We ran PBEsol on r2SCAN geometries on an isolated La atom dissolved interstitially in an amorphous Si-rich SiN:H dielectric (H atomic fraction 13%) (charge state +2, E_F at midgap, averaged over the lowest-energy site of each cell) (remark: not checked against measurements; the glass is a bond-switching model; charge or spin leaves the guest in some cells) and found that its solution energy (against bulk La) is -0.21 eV and its solution energy (against a free La atom) is -4.95 eV.

We ran transition-state theory with Eckart tunneling on CCSD(T)//ωB97X-D3(BJ) on the gas-phase protolysis WO(OH)3Cl + H2O → WO(OH)4 + HCl (remark: the same calculation in ωB97M-V missed its lab check on rates; its basis overbinds saddles with such heavy atoms, so the barrier is probably too low) and found that its log10 of the rate constant in cm³ molecule⁻¹ s⁻¹ (100 °C, high-pressure limit) is -15.4, its log10 of the rate constant in cm³ molecule⁻¹ s⁻¹ (200 °C, high-pressure limit) is -15.1, its log10 of the rate constant in cm³ molecule⁻¹ s⁻¹ (300 °C, high-pressure limit) is -14.8 and its log10 of the rate constant in cm³ molecule⁻¹ s⁻¹ (400 °C, high-pressure limit) is -14.6.

When the reaction Ba* + CO(g) → Ba(CO)* at a top Ba atom (originally bonded to 7 F) on (111) facet of BaF2 (1.48 nm² surface cell) is calculated with ωB97M-V//r2SCAN+rVV10 (remark: not checked against measurements), the reaction energy of the ligand's uptake is -0.17 eV.

When a recoiling Te atom in Sb2Te3 (tetradymite structure, bonded to 3 Sb, 140-atom cell at 0 K, at r2SCAN+rVV10's lattice, kicked about 3° off [0001], 53° from pointing at a bonded neighbour, on a line that passes 2.3 Å from the Te atom 3.8 Å ahead, one trajectory after a recoil of 11.9 eV) is calculated with PBEsol on r2SCAN geometries (remark: not checked against measurements), the potential energy over the perfect crystal's (at the trajectory's highest frame) is 7.68 eV.

We ran DFT-PBEsol on a 3-atom Sn cluster on bare wurtzite ZnO(10-10) (lowest form found, unreacted with the surface) (remark: the same calculation in r2SCAN+rVV10 missed its lab check; rests on an intact structure that is metastable against reacting with the surface) and found that its binding energy per atom against isolated adatoms (positive if bound) is 0.78 eV and its energy to detach one atom as an isolated adatom is 1.42 eV.

We ran r2SCAN+rVV10 on I on S's site in 1T-HfS2 (P-3m1) and found that its Bader charge of the I atom (defect charge +1) is -0.49 e.

When an O atom (bonded to 1 W at 1.77 Å and 1 In at 2.19 Å with an angle of 147°; bonded to the added W; 0.6 Å into the bixbyite In2O3 from the interface) at W on In's site with added H (charge +3; spin moment 1 μB; at the interface) in a stack of bixbyite In2O3(001) capped with amorphous Al2O3 is calculated with r2SCAN ΔSCF on HSE06 geometries (remark: atoms' shifts narrowly missed their lab check; one small model of the interface; the mean of any spin-split line; includes a wider rearrangement of the stack), the core-level O 1s binding-energy shift (relative to the mean line inside the bixbyite In2O3 without the defect) is 2.01 eV.

We ran DFT-PBEsol on lanthanum and hydrogen co-doped monoclinic ZrO2 (P21/c) with cation-site and anion-site dopant fractions of 3.12% and 1.56% respectively (stress-free, Zr31LaO63H SQS supercell, one configuration) (remark: not checked against measurements) and found that its theoretical band gap (counting any defect levels) is 3.62 eV.